When the gas-phase dissociation mmp → Me2CO + CH2OMe (parent molecule: 1-methoxy-2-methyl-2-propoxyl radical) is calculated with r2SCAN-D4//ωB97X-D3(BJ) (remark: not checked against measurements), the bond dissociation energy at 0 K is 0.03 eV.
When the gas-phase dissociation PbBr2 → PbBr + Br is calculated with PBE0-D3(BJ)//ωB97X-D3(BJ) (remark: not checked against measurements), the bond dissociation energy at 0 K is 2.93 eV.
We ran B2GP-PLYP-D3(BJ)//ωB97X-D3(BJ) on the gas-phase dissociation Sn(allyl)Me3 → SnMe3 + allyl (remark: not checked against measurements) and found that its bond dissociation energy at 0 K is 2.37 eV.
We ran ωB97M-V//ωB97X-D3(BJ) on Te–OH bond cleavage in gas-phase Te(OH) (remark: not checked against measurements) and found that its bond dissociation energy at 0 K is 2.61 eV.
When the gas-phase dissociation Si(OH)(OtBu) → Si(OH) + OtBu is calculated with CCSD(T)//ωB97X-D3(BJ) (remark: not checked against measurements), the bond dissociation energy at 0 K is 4.93 eV.
When cleavage of the GeCl2(O2CH)–Cl bond in gas-phase GeCl3(O2CH) is calculated with ωB97M-V//ωB97X-D3(BJ) (remark: not checked against measurements), the bond dissociation energy at 0 K is 3.77 eV.
We ran ωB97M-V//ωB97X-D3(BJ) on cleavage of the InFCl–H bond in gas-phase InHFCl (remark: not checked against measurements) and found that its bond dissociation energy at 0 K is 2.91 eV.
We ran PBE0-D3(BJ)//ωB97X-D3(BJ) on cleavage of the BCl(O2CH)–Cl bond in gas-phase BCl2(O2CH) (remark: not checked against measurements) and found that its bond dissociation energy at 0 K is 4.27 eV.
We ran r2SCAN-D4//ωB97X-D3(BJ) on the gas-phase dissociation YF2 → YF + F (remark: not checked against measurements) and found that its bond dissociation energy at 0 K is 6.73 eV.
We ran B2GP-PLYP-D3(BJ)//ωB97X-D3(BJ) on the gas-phase dissociation SnCp(OH) → Sn(OH) + Cp (remark: not checked against measurements) and found that its bond dissociation energy at 0 K is 2.82 eV.
We ran r2SCAN-D4//ωB97X-D3(BJ) on cleavage of the SnO–OH bond in gas-phase SnO(OH) (remark: not checked against measurements) and found that its bond dissociation energy at 0 K is 2.00 eV.
We ran r2SCAN-D4//ωB97X-D3(BJ) on the gas-phase dissociation MoCl4(NEt2) → MoCl4 + NEt2 (remark: not checked against measurements) and found that its bond dissociation energy at 0 K is 1.81 eV.
We ran B2GP-PLYP-D3(BJ)//ωB97X-D3(BJ) on cleavage of the As(O)H–H bond in gas-phase As(O)H2 (remark: not checked against measurements) and found that its bond dissociation energy at 0 K is 1.41 eV.
We ran B2GP-PLYP-D3(BJ)//ωB97X-D3(BJ) on the gas-phase dissociation InF3(SMe2) → InF3 + Me2S (remark: not checked against measurements) and found that its bond dissociation energy at 0 K is 1.38 eV.
When the gas-phase dissociation ZnEtF → ZnEt + F is calculated with CCSD(T)//ωB97X-D3(BJ) (remark: not checked against measurements), the bond dissociation energy at 0 K is 5.58 eV.
When cleavage of the ReOF2–F bond in gas-phase ReOF3 is calculated with B2GP-PLYP-D3(BJ)//ωB97X-D3(BJ) (remark: not checked against measurements), the bond dissociation energy at 0 K is 4.03 eV.